crystal; space group; method; ν of the strongest IR band [cm⁻¹]; IIR of the strongest band [km/mol]; total infrared absorption intensity [km/mol]; maximum polar-mode LO frequency ωLO [cm⁻¹]
BaEr2Si3O10; P21/m; r2SCAN; 904; 1801; 12014; 1089
triclinic CuO11P4; P-1, No. 2; r2SCAN and HSE06; 1046; 1986; 12566; 1382
orthorhombic barium lanthanum gold selenide (BaLaAuSe3); Cmcm, No. 63; r2SCAN+rVV10 and r2SCAN; 126; 421; 1234; 198
SrHf4(AsO4)6; R-3; r2SCAN; 805; 8159; 30715; 1033